DFT results

| Formula | Space group | System | Method | Result |
|---|---|---|---|---|
| Ba3SrFe2O9 | P-3m1, trigonal | - | PBEsol+DMFT | largest lasting magnetic moment of any d shell in the paramagnetic regime 2.880 μ_B; largest instantaneous d-shell moment m_inst 3.145 μ_B |
| VCu5 | Cmmm, orthorhombic | - | PBEsol+DMFT | largest lasting magnetic moment of any d shell in the paramagnetic regime 2.661 μ_B; largest instantaneous d-shell moment m_inst 3.035 μ_B |
| MnPd4Cu | P-1, triclinic | - | PBEsol+DMFT | largest lasting magnetic moment of any d shell in the paramagnetic regime 4.002 μ_B; largest instantaneous d-shell moment m_inst 4.089 μ_B |
| W2Mo5Co | Pmmm, orthorhombic | - | PBEsol+DMFT | largest lasting magnetic moment of any d shell in the paramagnetic regime 1.035 μ_B; largest instantaneous d-shell moment m_inst 1.774 μ_B; quasiparticle mass enhancement 2.007 |
| Hf5Mn4Cu | P4/mmm, tetragonal | +1.2% uniaxial strain parallel to [110] | PBEsol+DMFT | largest lasting magnetic moment of any d shell in the paramagnetic regime 0.819 μ_B; largest instantaneous d-shell moment m_inst 2.049 μ_B; quasiparticle mass enhancement 1.478 |
| Pt2Fe5Pd | Imm2, orthorhombic | - | PBEsol+DMFT | largest lasting magnetic moment of any d shell in the paramagnetic regime 2.390 μ_B; largest instantaneous d-shell moment m_inst 2.697 μ_B |
| VSnTiS6 | Cm, monoclinic | - | PBEsol+DMFT | largest lasting magnetic moment of any d shell in the paramagnetic regime 0.787 μ_B; largest instantaneous d-shell moment m_inst 1.872 μ_B; quasiparticle mass enhancement 1.582 |
| Co2AgCuAl6 | P3m1, trigonal | - | PBEsol+DMFT | largest lasting magnetic moment of any d shell in the paramagnetic regime 0.126 μ_B; largest instantaneous d-shell moment m_inst 1.324 μ_B; quasiparticle mass enhancement 1.212 |